DFT results

Crystal, Symmetry, System, Functional, Remark, Result, experiment
In7P3As4, R3m, -, HISS, -, calculated smallest direct gap 0.967 eV, -
θ-tantalum nitride, -, -, DFT (PBEsol), -, elastic constant C33 861.8 GPa; elastic constant C44 256.7 GPa; highest zone-centre vibration of the computed cell 590.9 cm⁻¹; Poisson's ratio (Hill average) 0.214; longitudinal speed of sound in a polycrystal 6.825 km/s; transverse speed of sound in a polycrystal 4.116 km/s, -
In4NP2As, P-4m2, -, GFN1-xTB (tight binding), without LO-TO splitting, highest zone-center phonon frequency 387 cm⁻¹, -
yttrium orthovanadate (YVO4), P4/nbm, -, SCAN, doubtful: it includes the strain energy of another functional's geometry, formation energy -3.3 eV per atom, -
RuRh2Ga3, P4/mmm, -, rSCAN, -, density of states within about 0.2 eV of the Fermi level 0.270 states/eV per atom, -
PtSe2Br6, P-1, -, PET-OMat-S+D3(BJ) (machine-learned potential), -, formation energy -0.4 eV per atom, -
Al4PAs2Sb, I-42m, +3% uniaxial strain along [100], DD-RSH-CAM, -, calculated band gap 1.7 eV, -
rock-salt chromium monocarbide, -, -1.6% biaxial strain in the (110) plane, hybrid DFT (HSE06), -, calculated band gap 0.0 eV, -
CsHgInI6, P312, -, PET-MAD-S 1.6 (machine-learned potential), -, lowest optical phonon at the zone centre (negative if imaginary) 19.39 cm⁻¹, -
YSI, R-3m, -, r2SCAN+rVV10, -, volume 31 Å³ per atom, -
LaPdTe, P-6m2, -, HSE12, -, density of states within about 0.2 eV of the Fermi level 0.598 states/eV per atom; mean Fermi velocity 4.336 10⁵ m/s; shear modulus (Hill average) 40.70 GPa; Young's modulus (Hill average) 105.2 GPa; elastic constant C11 161.4 GPa; elastic constant C12 89.37 GPa, -
Heusler YPd2Sn, -, at 2.5 GPa, SOGGA, -, calculated band gap 0.0 eV, "YPd2Sn (D0_3 (BiF3 type), Fm-3m) at ambient pressure: band gap = 0 eV (a metal, no gap)"
Zr2BTe, R-3m, -, PET-OMat-S (machine-learned potential), without LO-TO splitting, highest zone-center phonon frequency 493 cm⁻¹, -
Hf2CoN, Cmcm, -, PBEsol+DMFT, -, largest lasting moment of a d shell in the paramagnet 0.289 μB; largest instantaneous moment of a d shell 1.457 μB; mass enhancement of the quasiparticles 1.294, -
Sb2Se2Te, R-3m, -3% uniaxial strain along [0001], DFT-LDA, -, "energy relative to the unstrained cell 3.647 meV/atom; uniaxial stress, positive in tension -1.421 GPa", -
Au2Cu2SnSb, I4mm, -, SevenNet-l3i5 (machine-learned potential), without LO-TO splitting, highest zone-center phonon frequency 152 cm⁻¹, -
HfTiAgCu, P4mm, -, hybrid DFT (HSE06), doubtful: it includes the strain energy of another functional's geometry, formation energy -0.1 eV per atom, -
TiPtCu, P4/nmm, on the lattice of TiPtAu, hybrid DFT (HSE06), -, calculated band gap 0.0 eV, -
IrNiSi2, Pmc21, -, DFT (PBEsol), -, bulk modulus 204 GPa, -
Cs3Au2Br, P4/mmm, -, DFT (PBEsol), without LO-TO splitting, highest zone-center phonon frequency 90 cm⁻¹, -
BaSr2Ti3O9, P4/mmm, on the lattice of BaSr2Hf3O9, hybrid DFT (HSE06), -, calculated band gap 2.9 eV, -
Ir2CuAl, Fm-3m, -, DFT-LDA, -, elastic constant C44 161.9 GPa; Poisson's ratio (Hill average) 0.316; longitudinal speed of sound in a polycrystal 5.247 km/s; transverse speed of sound in a polycrystal 2.722 km/s; elastic Debye temperature 386.9 K, -
YAlPAs, Cc, -, rev-vdW-DF2, -, volume 22 Å³ per atom, -
Ta3Mo2Co, P4/mmm, -, PET-OMat-S (machine-learned potential), -, lowest optical phonon at the zone centre (negative if imaginary) 62.39 cm⁻¹, -